Computed values

Q: What does PW91 give for a neutral Zn vacancy in MgZnO2 in R-3m (28-atom cell)?
A: The net spin magnetic moment per cell is 1.952 μ_B and the largest local magnetic moment (spin contribution) is 0.175 μ_B.